{"formula": "HgMg4S5", "sg": "Cm", "case": "Br substituting for S (site 2 of 5), 1 in 15", "xc": "DFT-PBEsol", "remark": "doubtful: the moment doesn't fit the electron count, so bands are partly filled on this k-mesh", "net spin moment of the cell [μB]": 0.556, "largest spin moment on one atom [μB]": 0.053}
{"formula": "CoPdTe4", "sg": "P2/m", "case": "neutral vacancy on the tellurium sublattice (V(Te)) (next to 2 Co and 1 Pd), -1.6% biaxial strain in the (001) plane ({10-10} of the parent hexagonal lattice), 24-atom supercell", "xc": "DFT (LDA)", "density of states within about 0.4 eV of the Fermi level [states/eV per atom]": 0.511}
{"formula": "ordered YIn0.5Ga0.5AlN3", "sg": "P1", "xc": "DFT-PBE", "static dielectric constant": 13.0}
{"formula": "HfWO4", "sg": "Pc", "xc": "DFT-PBE", "remark": "doubtful: the average over energy may be far from the value at the Fermi level itself, and can even change the other way", "density of states within about 0.4 eV of the Fermi level [states/eV per atom]": 0.364}